First-principles data

Crystal	Symmetry	experiment	Functional	Remark	Formation enthalpy [eV per atom]
W7Ge	Pm-3	-	DFT (PBEsol)	-	0.1
Ti2ZrZn3	P4/mmm	-	DFT (r2SCAN)	-	-0.3
CoCuAg8	Cmmm	-	r²SCAN+rVV10	not the ground state	0.1
Sn3CGe2	I-4m2	-	hybrid DFT (HSE06)	-	0.5
L12 Fe3Ga	Pm-3m	-	rSCAN	-	-0.1
CaCd3Zn	I4mm	-	DFT (r2SCAN)	-	-0.2
LaCa	R-3m	-	SOGGA11	-	0.2
SrC2	P42/mnm	SrC2 (tetragonal, I4/mmm): formation enthalpy -84 kJ/mol	PET-OMAD-S (machine-learned potential)	doubtful: it includes the strain energy of another functional's geometry	0.1
Pt3ZrS5Te3	P3m1	-	rVV10	-	-0.6
Ca3Mg3Ag5Au	Cm	-	DFT (PBEsol)	-	-0.3
ordered Ta0.5Nb0.5As0.5Sb0.5	Pc	-	PET-OMAD-S (machine-learned potential)	-	-0.3
WSO2	Cmmm	-	DFT (r2SCAN)	-	-1.3